Simulation summary

Compound & Symmetry & Method & Result & experimental value \\
\hline
Cd2 I1 Sb1 & #122 & DFT (r2SCAN) & density ρ 5.16 g/cc; ΔE vs. competing phases 20 meV atom⁻¹; atomization energy per atom 1.81 eV atom⁻¹ & - \\
Li$_{3}$H$_{2}$ (lithium hydride) & #166 & vdW-DF-cx & density ρ 0.72 g/cc; ΔE vs. competing phases 36 meV atom⁻¹; DOS at E$_{F}$ 0.11 per eV per atom & - \\
CaCu$_{2}$P$_{2}$ (calcium copper phosphide) & #139 & r2SCAN+rVV10 & density ρ 4.95 g/cc; ΔE vs. competing phases 17 meV atom⁻¹; atomization energy per atom 4.18 eV atom⁻¹; DOS at E$_{F}$ 0.25 per eV per atom & - \\
RbMnSe2 & I-4m2 & DFT (r2SCAN) & density ρ 4.36 g/cc; ΔE vs. competing phases 135 meV atom⁻¹; atomization energy per atom 3.23 eV atom⁻¹; DOS at E$_{F}$ 0.43 per eV per atom & - \\
La$_{3}$Au$_{3}$Sb$_{4}$ (lanthanum gold antimonide) & #220 & r2SCAN+rVV10 & density ρ 9.47 g/cc; ΔE vs. competing phases -71 meV atom⁻¹; atomization energy per atom 4.62 eV atom⁻¹ & - \\
Rb3(CO3)F & R-3c & DFT (r2SCAN) & density ρ 3.72 g/cc; ΔE vs. competing phases 6 meV atom⁻¹; atomization energy per atom 4.53 eV atom⁻¹ & - \\
monazite-type LaAsO$_{4}$ & #14 & DFT (r2SCAN) & density ρ 5.53 g/cc; ΔE vs. competing phases -186 meV atom⁻¹; atomization energy per atom 5.64 eV atom⁻¹ & - \\
TcAlB & Cmcm & DFT (r2SCAN) & density ρ 6.79 g/cc; atomization energy per atom 5.76 eV atom⁻¹; DOS at E$_{F}$ 0.254 per eV per atom & - \\
delta-ZnCl$_{2}$ & - & r2SCAN+rVV10 & density ρ 3.12 g/cc; ΔE vs. competing phases -735 meV atom⁻¹; atomization energy per atom 2.86 eV atom⁻¹ & density 2.98 g/cm³ (δ, calculated from lattice parameters); ZnCl2 (phase not stated): cohesive energy 789.14 kJ/mol, or 2.7263 eV per atom (standard enthalpy of atomisation at 298 K) \\
F14 H20 O7 Si17 & #1 & r2SCAN+rVV10 & density ρ 1.73 g/cc; ΔE vs. competing phases 28 meV atom⁻¹; atomization energy per atom 4.33 eV atom⁻¹ & - \\
ScMo$_{3}$C$_{4}$ (scandium molybdenum carbide) & #221 & DFT (r2SCAN) & density ρ 7.46 g/cc; atomization energy per atom 6.57 eV atom⁻¹; DOS at E$_{F}$ 0.403 per eV per atom & - \\
As1 F6 Rb1 & #148 & DFT (r2SCAN) & density ρ 3.77 g/cc; ΔE vs. competing phases -259 meV atom⁻¹ & - \\
H2 N1 S1 Sb1 & #71 & optB86b-vdW & density ρ 3.73 g/cc; ΔE vs. competing phases 111 meV atom⁻¹ & - \\
NiAs-type MgTe & - & r2SCAN+rVV10 & density ρ 4.85 g/cc; atomization energy per atom 3.17 eV atom⁻¹ & MgTe (phase not stated): cohesive energy 2.86 eV per atom (heats of formation); MgTe (wurtzite, P63mc): density 3.85 g/cm³ \\
Mg$_{3}$PdZn$_{3}$Al$_{2}$ intermetallic & #189 & DFT (r2SCAN) & density ρ 4.73 g/cc; ΔE vs. competing phases 158 meV atom⁻¹; atomization energy per atom 2.49 eV atom⁻¹; DOS at E$_{F}$ 0.32 per eV per atom & - \\
As1 O4 Tl3 & #173 & r2SCAN+rVV10 & density ρ 7.93 g/cc; ΔE vs. competing phases -79 meV atom⁻¹; atomization energy per atom 3.89 eV atom⁻¹ & - \\
Th$_{2}$PtGe$_{2}$ (thorium platinum germanide) & #186 & DFT (r2SCAN) & density ρ 10.91 g/cc; ΔE vs. competing phases 17 meV atom⁻¹; atomization energy per atom 6.12 eV atom⁻¹; DOS at E$_{F}$ 0.09 per eV per atom & - \\
RbNaTiO$_{3}$ (rubidium sodium titanium oxide) & #63 & r2SCAN+rVV10 & density ρ 3.86 g/cc; ΔE vs. competing phases -20 meV atom⁻¹; atomization energy per atom 5.28 eV atom⁻¹ & - \\
H1 O2 Sm1 & #166 & DFT (r2SCAN) & density ρ 5.79 g/cc; ΔE vs. competing phases 157 meV atom⁻¹ & - \\
Ge1 Pb3 S4 & #221 & DFT (r2SCAN) & density ρ 6.77 g/cc; ΔE vs. competing phases 118 meV atom⁻¹; atomization energy per atom 3.49 eV atom⁻¹ & - \\
Th$_{3}$HgC (thorium mercury carbide) & #221 & DFT (PBEsol) & density ρ 12.04 g/cc; DOS at E$_{F}$ 0.76 per eV per atom & - \\
NaClO2 & C2/c & r2SCAN+rVV10 & density ρ 2.64 g/cc; ΔE vs. competing phases 321 meV atom⁻¹; atomization energy per atom 2.82 eV atom⁻¹ & density 2.468 g/cm³ \\
MgPd$_{2}$Cd$_{2}$ intermetallic & #139 & DFT (PBEsol) & density ρ 9.07 g/cc; DOS at E$_{F}$ 0.39 per eV per atom & - \\
Ba$_{10}$V$_{6}$O$_{25}$ (barium vanadium oxide) & #174 & DFT (r2SCAN) & density ρ 4.61 g/cc; ΔE vs. competing phases 22 meV atom⁻¹; atomization energy per atom 6.02 eV atom⁻¹ & - \\
MgIr$_{2}$Al intermetallic & #51 & DFT (r2SCAN) & density ρ 12.93 g/cc; ΔE vs. competing phases 13 meV atom⁻¹; atomization energy per atom 5.64 eV atom⁻¹; DOS at E$_{F}$ 0.24 per eV per atom & - \\
S3 Te1 Zn4 & #215 & DFT (r2SCAN) & density ρ 4.65 g/cc; ΔE vs. competing phases 55 meV atom⁻¹; atomization energy per atom 2.95 eV atom⁻¹ & - \\
LiSrBiTe (lithium strontium bismuth telluride) & #139 & r2SCAN+rVV10 & density ρ 6.09 g/cc; ΔE vs. competing phases 26 meV atom⁻¹; atomization energy per atom 3.36 eV atom⁻¹; DOS at E$_{F}$ 0.17 per eV per atom & - \\
Sc$_{2}$HfSnB (scandium hafnium tin boride) & #123 & DFT (r2SCAN) & density ρ 6.74 g/cc; ΔE vs. competing phases 109 meV atom⁻¹; atomization energy per atom 5.39 eV atom⁻¹; DOS at E$_{F}$ 0.40 per eV per atom & - \\
Sr$_{2}$In intermetallic & #62 & DFT (r2SCAN) & density ρ 4.08 g/cc; ΔE vs. competing phases 7 meV atom⁻¹; atomization energy per atom 2.42 eV atom⁻¹; DOS at E$_{F}$ 0.92 per eV per atom & - \\
P2Se2S & C2 & r2SCAN+rVV10 & density ρ 3.30 g/cc; ΔE vs. competing phases 21 meV atom⁻¹; atomization energy per atom 3.21 eV atom⁻¹ & - \\
YNi$_{2}$Ge$_{2}$ (yttrium nickel germanide) & #139 & DFT (r2SCAN) & density ρ 7.34 g/cc; ΔE vs. competing phases -46 meV atom⁻¹; atomization energy per atom 4.95 eV atom⁻¹; DOS at E$_{F}$ 0.61 per eV per atom & - \\
PbBeF$_{4}$ (lead beryllium fluoride) & #82 & r2SCAN+rVV10 & density ρ 6.92 g/cc; atomization energy per atom 4.80 eV atom⁻¹ & - \\